First-principles data

a (010)-oriented Li3Al2GaO6 surface (space group No. 12) (4.3 Å film) was studied in DFT-PBEsol, where its conduction band minimum below the vacuum level equals 3.0 eV.
A two-dimensional (2D) nanosheet of BiSb5Te9 (space group No. 8) (1 layer) was studied in PBE+D3(BJ), where its conduction band minimum below the vacuum level equals 4.2 eV.
In the lab, SiO2 (phase not stated) shows an electron affinity of 0.9 eV. Within HSE06@PBE, the (001) face of stishovite (silica) (space group No. 136) (5.4 Å film) is found to have a conduction band minimum below the vacuum level of 3.2 eV.
a (100)-oriented α-lead dioxide surface (space group No. 60) (7.6 Å film) was studied in DFT-PBEsol, where its conduction band minimum below the vacuum level equals 7.3 eV.
In experiments on AgCl (Fm-3m), the electron affinity is 3 eV. Within DFT-PBE, a (001)-oriented rock-salt silver chloride surface (space group No. 225) (11.2 Å film) is found to have a conduction band minimum below the vacuum level of 4.5 eV.
Within vdW-DF2, a two-dimensional (2D) nanosheet of silicon diphosphide (space group No. 55) (2 layers) is found to have a conduction band minimum below the vacuum level of 4.1 eV.
a (11-20)-oriented 2H-silicon carbide surface (10.8 Å film, hydrogen-capped) was studied in HSEsol, where its conduction band minimum below the vacuum level equals 2.1 eV.
Within DFT (LDA), a (11-20)-oriented ordered InAs0.8Sb0.2 surface (space group No. 160) (6.6 Å film) is found to have a conduction band minimum below the vacuum level of 4.6 eV.